Calculated properties

gaseous BF3(NH3), name: amminetrifluoroboron
functional: r²SCAN-D4//ωB97X-D3(BJ)
remark: not checked against measurements
IE_v: 12.44 eV
first adiabatic ionization energy (cation fragmented but still loosely held together): 10.48 eV

gaseous VCl3(SMe), name: trichloro(methanethiolato)vanadium
functional: r²SCAN-D4//ωB97X-D3(BJ)
remark: not checked against measurements
IE_v: 8.37 eV
IE_ad: 8.30 eV
E(neutral) − E(anion) with both at the neutral equilibrium geometry: 2.52 eV
adiabatic electron affinity: 3.00 eV
vertical detachment energy (VDE) of the anion: 3.28 eV

gaseous SeCl4, name: selenium tetrachloride
functional: CCSD(T)//ωB97X-D3(BJ)
remark: not checked against measurements
IE_v: 10.36 eV
first adiabatic ionization energy (cation fragmented but still loosely held together): 9.67 eV
E(neutral) − E(anion) with both at the neutral equilibrium geometry: 1.93 eV
vertical detachment energy (VDE) of the anion: 4.61 eV

gaseous CuCp(PF3), name: (cyclopentadienyl)(trifluorophosphine)copper
functional: r²SCAN-D4//ωB97X-D3(BJ)
remark: not checked against measurements
IE_v: 8.05 eV
IE_ad: 7.84 eV
adiabatic electron affinity: 0.29 eV
vertical detachment energy (VDE) of the anion: 2.80 eV